intermetallic Ti4CrFe2Cu (space group No. 160)
functional: SevenNet-0 (machine-learned potential)
bulk modulus: 156 GPa

Cs2SeBr3I3 (space group R3m)
functional: SevenNet-l3i5 (machine-learned potential)
bulk modulus: 7 GPa

intermetallic PtPd5 (space group No. 47)
functional: EAM (force field)
bulk modulus: 213 GPa

cubic palladium disulfide
functional: DFT (PBEsol)
remark: doubtful: the cell is unstable against strain in DFT
bulk modulus: 115 GPa

InAl3O6 (space group Cm)
functional: SevenNet-l3i5+D3(BJ) (machine-learned potential)
bulk modulus: 164 GPa

CuMnSeTe (space group R3m)
functional: PET-OMat-S (machine-learned potential)
remark: not the ground state
bulk modulus: 65 GPa

rock salt vanadium monocarbide
functional: DFT (PBE)
bulk modulus: 309 GPa

LiFe2ZnAs2 (space group P4mm)
functional: DFT (PBE)
bulk modulus: 96 GPa

ordered Zr0.5Ti0.5TaSi2 (space group No. 47)
functional: PET-OMat-S (machine-learned potential)
bulk modulus: 152 GPa

In2BiSbTe4 (space group No. 12)
functional: PET-MAD-S 1.6 (machine-learned potential)
bulk modulus: 31 GPa

intermetallic MnAuCoNi5 (space group No. 47)
functional: SevenNet-0 (machine-learned potential)
bulk modulus: 184 GPa

intermetallic RuIrNiAl3 (space group No. 99)
functional: MACE-MPA-0 (machine-learned potential)
bulk modulus: 198 GPa

indium monosulfide (InS) (space group No. 194), in the InSe lattice
functional: PBE+D3(BJ)
bulk modulus: 12 GPa

4H-Ge (space group P63/mmc)
functional: vdW-DF-cx
bulk modulus: 63 GPa
measured: Ge (diamond, Fd-3m): bulk modulus = 75 GPa (300 K)

Ti (space group Fm-3m)
functional: GFN1-xTB (tight binding)
bulk modulus: 152 GPa
measured: Ti (P63/mmc): bulk modulus = 108 GPa (polycrystal, 293 K)

AgInPCl (space group No. 156)
functional: DFT (PBE)
bulk modulus: 42 GPa